compound & symmetry & case & functional & defect formation energy [eV] \\
\hline
NaCaCoH6 & F-43m & neutral Na vacancy, 36-atom cell, from the pure elements & N12 & 3.26 \\